Simulation summary

- tetragonal Sc2 Si2 Zr1 (space group P4/mbm): r2SCAN Sc 3d orbital occupancy per atom 1.9, centre of gravity of the occupied Sc 3d states with respect to the Fermi energy -1.55 eV, Zr 4d orbital occupancy per atom 3.1, centre of gravity of the occupied Zr 4d states with respect to the Fermi energy -1.35 eV, Si 3p orbital occupancy per atom 3.2, centre of gravity of the occupied Si 3p states with respect to the Fermi energy -2.59 eV